DFT results

- tetragonal NaLiCa4Sb2O2 (P4/mmm), (100) slab: r²SCAN+rVV10 (remark: may be polar) γ_surf 1.1 J m⁻²
- orthorhombic NpTa3B4O16 (C222), (011) slab: r2SCAN γ_surf 0.8 J m⁻²
- tetragonal sodium silver oxide (Na4Ag2O) (P4/nmm), (102) slab: r2SCAN γ_surf 0.3 J m⁻²
- Zn2I3Cl3 (C2), (001) surface: r2SCAN (remark: may be polar) γ_surf 0.3 J m⁻²
- tetragonal intermetallic FeNiBe2 (P4/mmm), (001) slab: r2SCAN γ_surf 2.4 J m⁻²
- rhombohedral intermetallic Li4ZnGa2 (R-3m), (01-15) slab: r2SCAN γ_surf 0.8 J m⁻²
- cubic intermetallic Li3Pd4Al (Im-3m), (211) slab: PBEsol γ_surf 1.6 J m⁻²
- Ti2PTe2 (R-3m), (0001) surface: r²SCAN+rVV10 γ_surf 0.2 J m⁻²
- GdFeCoNi3 (Amm2), (010) surface: r2SCAN γ_surf 2.0 J m⁻²
- tetragonal ZnB2Se4 (I-42m), (101) slab: r²SCAN+rVV10 γ_surf 0.2 J m⁻²
- tetragonal LaYO2Te (I4mm), (103) slab: r2SCAN γ_surf 0.7 J m⁻²
- cubic yttrium nickel oxide (Y2Ni2O7) (Fd-3m), (110) slab, spin-unpolarized: r2SCAN γ_surf 2.0 J m⁻²